{"formula": "MgIn2As2", "sg": "P63/mmc", "xc": "PET-OMat-S (machine-learned potential)", "G_Hill [GPa]": 20.19, "E_Hill [GPa]": 52.80, "second-order elastic constant C11 [GPa]": 76.05, "second-order elastic constant C12 [GPa]": 27.26, "second-order elastic constant C13 [GPa]": 29.79, "second-order elastic constant C33 [GPa]": 87.04}